Simulation summary

Within GGA-PBEsol, Ba2Cu2S3O (Fmmm) is found to have a mean density of states in a window of roughly ±0.4 eV centred on E_F of 0.332 states/eV per atom, a polycrystalline shear modulus in the Voigt-Reuss-Hill approximation of 26.59 GPa, a VRH Young's modulus of 70.23 GPa, a highest Γ-point phonon frequency of the simulation cell of 436.2 cm⁻¹, a Poisson's ratio (Voigt–Reuss–Hill average) of 0.321 and a longitudinal wave velocity of the polycrystalline aggregate of 4.490 km s⁻¹. A sheet of WMoS2Te2 (Pm) (1 layer) was studied in GW (G0W0 from r2SCAN), where its computed energy band gap equals 2.2 eV. Within r2SCAN meta-GGA, Hg₃Zn₃Se₄Te₂ (Cm) is found to have an atomic volume of 28 Å^3/atom. Within r2SCAN meta-GGA, ordered TiTa₀.₅Nb₀.₅N₂ (I4/mmm) is found to have a cell parameter a of 4.333 Å and a c-axis lattice parameter of 8.635 Å. The (010) surface of CuGa2AsSe2 (Cmc21) (10.3 Å film) was studied in HSEsol, where its E_vac − E_VBM equals 5.4 eV. A neutral Ca vacancy (6-fold site) in Ca2Rh3AgO8 (R3m) (56-atom cell) was studied in TM (remark: doubtful: the moment doesn't fit the electron count, so bands are partly filled on this k-mesh), where its total magnetic moment per cell equals 1.587 μ_B and its maximum atom-resolved spin moment equals 0.197 μ_B. The (111) surface of K2Po (Fm-3m) (19.1 Å film) was studied in WC, where its E_vac − E_CBM equals 1.9 eV. The (11-20) surface of Y2NiZnO6 (R-3) (10.9 Å film) was studied in vdW-DF2, where its E_vac − E_CBM equals 6.0 eV. Within v2-sregTM, the point defect Zr_Cd in hexagonal cadmium telluride (1 out of 18) (remark: doubtful: the moment doesn't fit the electron count, so bands are partly filled on this k-mesh) is found to have a total magnetic moment per cell of 1.758 μ_B and a maximum atom-resolved spin moment of 0.998 μ_B. a (110)-oriented Ga₃PAs₂ surface (C222₁) (slab thickness = 5.3 Å) was studied in r2SCAN+SOC (remark: doubtful: it includes the strain energy of another functional's geometry), where its E_surf equals 1.0 J m⁻². Within r2SCAN meta-GGA, IrAuSn₄ (P4/mmm) is found to have a cell parameter a of 4.592 Å, a c-axis lattice parameter of 6.589 Å, a D_calc of 10.32 g/cm^3, a mean nearest-neighbor separation of 2.795 Å and a shortest interatomic contact of 2.779 Å. a (112̄0)-oriented KCuTe surface (P6₃/mmc) (slab thickness = 8.8 Å) was studied in r2SCAN meta-GGA, where its E_vac − E_CBM equals 2.2 eV. a (100)-oriented ZrRhAg₂ surface (I4/mmm) (slab thickness = 5.7 Å) was studied in HSE06 hybrid DFT, where its workfunction equals 4.3 eV. a (100)-oriented YPtAu₂ surface (I4/mmm) (slab thickness = 8.1 Å) was studied in r2SCAN meta-GGA, where its mean density of states in a window of roughly ±0.2 eV centred on E_F equals 0.465 states/eV per atom. Within PBEsol+DMFT, a neutral Mn vacancy in TiMnO4 (Cccm) (36-atom cell) is found to have a max. long-lived d moment (PM state) of 2.878 μ_B and a highest instantaneous on-site magnetic moment of the d electrons of 3.108 μ_B. Within r2SCAN meta-GGA, a (112̄0)-oriented NaInSe₂ surface (R3̄m) (slab thickness = 7.9 Å) is found to have an E_vac − E_CBM of 3.4 eV. A sheet of AgCrP2S6 (P2/c) (1 layer) was studied in rVV10 (remark: not the ground state), where its net spin moment equals 0.3 μ_B/atom. A (101̄0)-oriented film of Mg₃Sc₃Pd₂Au (thickness ≈ 12 Å, indices referred to the ordered cell, In substituted for the outermost Mg) was studied in HSE06 hybrid DFT, where its computed energy band gap equals 0.0 eV. Within r2SCAN meta-GGA, a neutral Hg-on-Se antisite in HgZn2SSe2 (I-4m2) (30-atom cell, from the pure elements) is found to have an energy of formation of 2.4 eV. Within r2SCAN meta-GGA, Sr₂IrGaO₆ (C2/m) is found to have a ΔE_f of -2.2 eV per atom. Within r2SCAN meta-GGA, a (100)-oriented ordered In₀.₇₅Ga₀.₂₅As₀.₅Sb₀.₅ surface (C2/m) (slab thickness = 6.7 Å) is found to have a mean density of states in a window of roughly ±0.2 eV centred on E_F of 0.581 states/eV per atom. Within GAM, a (100)-oriented Y₃IrO surface (Cmcm) (slab thickness = 7.3 Å) is found to have a workfunction of 3.1 eV. Within HSEsol+SOC, V₅Ge (Cmmm) is found to have a computed energy band gap of 0.0 eV. The neutral point defect W_Cu in W₂CoPt₄Cu (P4/mmm) (32 atoms per supercell) was studied in r2SCAN meta-GGA, where its mean density of states in a window of roughly ±0.4 eV centred on E_F equals 0.938 states/eV per atom, its total magnetic moment per cell equals 0.000 μ_B and its maximum atom-resolved spin moment equals 1.913 μ_B.